{"compound": "anti-rutile NTi2", "system": "(210) slab", "method": "DFT-PBEsol", "surface energy γ [J m⁻²]": 2.55}